{"formula": "KInS2", "sg": "C2, #5", "xc": "DFT-r2SCAN", "mh* (harmonic average over directions) [m_e]": 0.938}
{"formula": "SrTiO3", "sg": "Amm2", "xc": "DFT-PBEsol", "remark": "doubtful", "mh* (harmonic average over directions) [m_e]": 1.121}
{"formula": "Li2MnBr2Cl2", "sg": "Pmm2, #25", "case": "2/2 superlattice", "xc": "DFT-PBEsol", "mh* (harmonic average over directions) [m_e]": 2.047, "Voigt–Reuss–Hill shear modulus [GPa]": 14.26, "Hill Young's modulus EH [GPa]": 35.73, "largest local magnetic moment (spin contribution) [Bohr magnetons]": 4.406, "magneto-crystalline anisotropy energy per atom (positive values indicate an easy axis) [meV/atom]": -0.010, "MAE per unit volume (positive for easy-axis anisotropy) [MJ/m³]": -0.075}
{"formula": "AgAl2S3Br", "sg": "Cm, #8", "xc": "AM05", "mh* (harmonic average over directions) [m_e]": 1.444}
{"formula": "SnGeSe4", "sg": "P2221", "case": "2 + 2 superlattice", "xc": "DFT-r2SCAN", "remark": "doubtful", "mh* (harmonic average over directions) [m_e]": 0.514}
{"formula": "Pb3S2I2", "sg": "C2/m", "xc": "DFT-r2SCAN", "mh* (harmonic average over directions) [m_e]": 0.418}
{"formula": "KInO2", "sg": "P63/mmc, #194", "xc": "DFT-PBEsol", "remark": "doubtful", "mh* (harmonic average over directions) [m_e]": 1.694}
{"formula": "Rb2MnBr2Cl2", "sg": "Cmm2, #35", "case": "2/2 superlattice", "xc": "DFT-PBEsol", "remark": "not the ground state; doubtful", "mh* (harmonic average over directions) [m_e]": 0.520}
{"formula": "CaPbP2", "sg": "I-42d, #122", "xc": "rSCAN", "mh* (harmonic average over directions) [m_e]": 0.523}
{"formula": "Ca2CdZnSe2S2", "sg": "Pm, #6", "case": "2/2 superlattice", "xc": "DFT-r2SCAN", "remark": "doubtful", "mh* (harmonic average over directions) [m_e]": 1.864}
{"formula": "LaScAg2Cd2P4", "sg": "P3m1", "case": "1 + 1 superlattice", "xc": "WC", "mh* (harmonic average over directions) [m_e]": 0.180}
{"formula": "Ga4P2AsSb", "sg": "I-4, #82", "xc": "TASK", "mh* (harmonic average over directions) [m_e]": 0.252}
{"formula": "magnesium gallium selenide", "sg": "P-42m, #111", "xc": "SCAN", "mh* (harmonic average over directions) [m_e]": 0.832}
{"formula": "YBiO3", "sg": "P3m1", "case": "1 + 1 superlattice", "xc": "BLYP", "mh* (harmonic average over directions) [m_e]": 0.597, "Voigt–Reuss–Hill shear modulus [GPa]": 34.04, "Hill Young's modulus EH [GPa]": 93.24, "highest Γ-point phonon frequency of the simulation cell [cm⁻¹]": 430.2, "Poisson's ratio (Voigt–Reuss–Hill average)": 0.370, "longitudinal sound speed in the polycrystalline material [km s⁻¹]": 4.724}
{"formula": "RbKCu2C4", "sg": "Pmmm, #47", "case": "2/2 superlattice", "xc": "DFT-PBEsol", "remark": "doubtful", "mh* (harmonic average over directions) [m_e]": 1.334}
{"formula": "MgZnSn2Sb4", "sg": "I-4, #82", "case": "1/1 superlattice", "xc": "DFT-r2SCAN", "mh* (harmonic average over directions) [m_e]": 0.091}